Calculated properties

Co3Pd5Ni2 (No. 156)
functional: HSE12
density of states within about 0.4 eV of the Fermi level: 0.334 states/eV per atom
spin polarisation near the Fermi level: -36.90 %
largest spin moment on one atom: 2.354 μB

Nb3Te4 (No. 176)
functional: r2SCAN+SOC
density of states within about 0.4 eV of the Fermi level: 0.414 states/eV per atom

Ta3W3Mo2 (No. 38), Sc on the Ta site (ScTa) (next to 2 Mo, 2 Ta and 4 W), 1 of 12 replaced
functional: r2SCAN meta-GGA
density of states within about 0.4 eV of the Fermi level: 0.651 states/eV per atom

ScFe2Pt9 (No. 123), Co on the Pt site (CoPt) (site 4 of 4), x_Co = 5.56%
functional: r2SCAN meta-GGA
remark: not the ground state
density of states within about 0.4 eV of the Fermi level: 0.611 states/eV per atom
spin polarisation near the Fermi level: -11.86 %
net spin moment of the cell: 21.61 μB
largest spin moment on one atom: 3.628 μB

VPt3Se6Te2 (No. 164), Cr on the Pt site (Cr_Pt) (next to 6 Te), 1 of 9 replaced
functional: r2SCAN+rVV10
density of states within about 0.4 eV of the Fermi level: 0.360 states/eV per atom
spin polarisation near the Fermi level: 56.48 %
net spin moment of the cell: 6.664 μB
largest spin moment on one atom: 3.048 μB

La2AgGa2 (No. 12)
functional: DFT (PBEsol)
density of states within about 0.4 eV of the Fermi level: 0.866 states/eV per atom

Ti2RhPtCuAgAl2 (No. 82)
functional: r2SCAN meta-GGA
density of states within about 0.4 eV of the Fermi level: 0.537 states/eV per atom
energy of mixing from Ti2RhPtCu2Al2 and Ti2RhPtAg2Al2 in the P-4m2 structure: 2.665 meV/atom

ZnAg (No. 227)
functional: r2SCAN meta-GGA
density of states within about 0.4 eV of the Fermi level: 0.251 states/eV per atom

HfRuPtSi2 (No. 119), neutral Ru on the Pt site (RuPt), 45-atom host supercell
functional: r2SCAN+SOC
density of states within about 0.4 eV of the Fermi level: 0.353 states/eV per atom

Ag2RhCl6 (No. 148), neutral Cl vacancy (VCl), 36-atom host supercell
functional: HSE06+D3(BJ)
density of states within about 0.4 eV of the Fermi level: 0.536 states/eV per atom

Nb2MoS6, free-standing 2D crystal
functional: DFT (PBEsol)
density of states within about 0.4 eV of the Fermi level: 0.603 states/eV per atom

6R-TaS2 (R3m)
functional: r2SCAN+D3(BJ)
density of states within about 0.4 eV of the Fermi level: 0.502 states/eV per atom